First-principles data

r²SCAN run on La3B2N5 (P21/c, no. 14) finished: magnetic moment per atom = 0.00 μB/atom
r²SCAN+rVV10 run on Ta2Te (P4/nmm), (001) surface finished: work function φ = 3.79 eV
r²SCAN run on Nd4Mg3Co2 (P2/m, no. 10) finished: V/N = 26.0 Å³ per atom
HSE06 run on ordered MgTe0.75S0.25 (Pmn21, no. 31) finished: calculated bandgap = 3.34 eV
HSE06 run on PSe2 (C2, no. 5) finished: calculated bandgap = 1.72 eV
HSE06 run on Y11Al20VO48 (F222, no. 22) finished: calculated minimum direct band gap = 4.18 eV
the RPA on formation and cohesion (on r²SCAN's orbitals) run on Sc3SbTe2 (Immm, no. 71) finished: formation energy in the random phase approximation = -1.20 eV per atom, RPA atomization energy per atom = 4.37 eV per atom
r²SCAN run on CaBeO2 (I-42d, no. 122) finished: magnetic moment per atom = 0.00 μB/atom
r²SCAN run on Ta3SiN4 (Pm-3m, no. 221), (210)-oriented surface (remark: perhaps lowered by a distortion) finished: surface energy = 0.33 J/m²
r²SCAN run on SrLa8Ir4 (C2/m, no. 12) finished: density = 7.00 g/cm³, energy relative to competing phases = 5 meV atom⁻¹, energy of cohesion = 5.38 eV per atom, DOS at the Fermi level = 0.81 per eV per atom
the study of a defect (r²SCAN+rVV10, against HSE06's band edges) run on SiSeS (P21/c, no. 14), antimony on the selenium site (SbSe) finished: defect formation energy (DFE) with E_F at the center of the band gap, under defect-favoring growth conditions = 1.28 eV
r²SCAN run on Ba4Nb25O40 (P2/m) finished: modulus of rigidity = 87 GPa, modulus of elasticity = 226 GPa
r²SCAN run on ordered Hg0.5Zn0.5S (I-42d, no. 122) finished: modulus of rigidity = 24 GPa, modulus of elasticity = 64 GPa
r²SCAN run on MoAlB MAB phase, (010)-oriented surface finished: r²SCAN adsorption energy of O = -1.69 eV, r²SCAN adsorption energy of N = -1.34 eV, E_ads(N) − E_ads(O) (r2SCAN) = 0.351 eV
r²SCANh run on CoSi31B16P16 (C2, no. 5) finished: calculated bandgap = 0.51 eV
r²SCAN run on Sr5Bi3 (P63/mcm) (remark: the magnetic order is undecided) finished: magnetic moment per atom = 0.12 μB/atom
r²SCAN run on y-Y2Si2O7, (001)-oriented surface finished: H adsorption energy at an anion site = 1.39 eV
HSE06 run on Ba2Ge2Te5 (Pna21, no. 33) finished: calculated minimum direct band gap = 1.43 eV
DD-r²SCANH run on Ca3VN3 (Cmcm, no. 63) finished: DD-r²SCANH direct–fundamental gap difference E_g,dir − E_g = 0.00 eV
r²SCAN run on LaMgSi (I4/mmm, no. 139) finished: formation energy E_f of the most favorable swap defect between two different elements = 2.33 eV
r²SCAN+rVV10 run on Na2PdSe2 (Cmc21, no. 36), (021)-oriented surface finished: surface energy = 0.50 J/m²
r²SCAN run on B2 ScIr, (210)-oriented surface finished: surface energy = 2.36 J/m²
HSE06+D3 run on InTe7S16 (R-3m) finished: magnetic moment per atom = 0.00 μB/atom
revTPSS run on TaNi6Al (P63/mmc, no. 194) finished: heat of formation = -0.43 eV per atom